## ClNdSe [Pnma]
r²SCAN+rVV10 results
ΔE_f: -2.4 eV per atom

## Pt2Si4Sr3 [C2/m]
DFT (r2SCAN) results
atomic volume: 23 Å³/atom